DFT results

Compound & System & Functional & Remark & ΔEB(Hf 4f7/2) relative to the substrate line [eV] \\
\hline
bare, unpassivated (-111) surface of the monoclinic polymorph of HfO2 & Hf atom (bonded to 4 N, and to 2 O of the surface) of intact adsorbed Hf(NEtMe)4, areal coverage of 0.76 per square nanometer & PBEsol ΔSCF on r²SCAN+rVV10 geometries & its lab check passed, but had no case like this; less sure for a transition metal in a compound & -0.89 \\